- SrLuFe2O5 (Pmma): DFT (r2SCAN) largest spin moment on one atom 3.910 μB
- Ge2Y2Te5 (P-3m1), under biaxial strain of -0.75% in the (0001) plane: rVV10 strain normal to the (0001) plane 0.572 %
- Li2SO4 (Cmcm): DFT-PBEsol mean electron effective mass 0.66 electron masses
- VReS2Se2, atomically thin sheet: DFT-PBEsol computed band gap 1.2 eV